Simulation summary

When SrSnP2O8(100) surface (C2/c) is calculated with r2SCAN, the surface energy is 0.9 J/m².

When the (100) surface of CaEuTbNbO6 (P-1) is calculated with r2SCAN, the surface energy is 1.2 J/m².

When the (102) facet of magnesium mercury cadmium telluride (MgHg2CdTe4) (I-4) is calculated with r2SCAN, the surface energy is 0.2 J/m².

We ran r2SCAN+rVV10 on the (111) surface of NaSbI4 (C2/m) and found that its surface energy is 0.2 J/m².

When ordered Mg0.5Zn0.5Ga(100) surface (Pnma) is calculated with r2SCAN, the surface energy is 0.8 J/m².

When the (11-2) facet of Na2ZnIn3 intermetallic (Cm) is calculated with r2SCAN (remark: perhaps lowered by a distortion), the surface energy is 0.5 J/m².

When 8H-SiC(11-20) surface is calculated with r2SCAN, the surface energy is 3.1 J/m². Measurements on SiC (phase not stated) find a mean surface energy of 2.8 J/m² (ceramic).

When Y3GeO7(001) surface (C222_1) is calculated with r2SCAN (remark: perhaps lowered by a distortion), the surface energy is 1.1 J/m².

We ran r2SCAN on stannite-type CdCu2GeTe4(001) surface (remark: may be polar) and found that its surface energy is 0.8 J/m².

When the (001) facet of SrGa2Al2 intermetallic (I4/mmm) is calculated with r2SCAN, the surface energy is 1.0 J/m².

We ran r2SCAN+rVV10 on GaAgTeS(010) surface (Cc) and found that its surface energy is 0.4 J/m².

When CsCl-type AgF(210) surface is calculated with r2SCAN, the surface energy is 0.5 J/m².

We ran r2SCAN on the (001) facet of copper tantalum niobium telluride (Cu6TaNbTe8) (P-4m2) (remark: may be polar) and found that its surface energy is 0.5 J/m².

We ran r2SCAN on the (001) surface of Ca4Cu (C2/m) and found that its surface energy is 0.5 J/m².

When the (10-11) facet of cesium gold oxide (Cs3AuO) (P6_3/mmc) is calculated with r2SCAN+rVV10, the surface energy is 0.3 J/m².

When the (10-1) surface of CaTm2Te4 (P2/m) is calculated with r2SCAN, the surface energy is 0.4 J/m².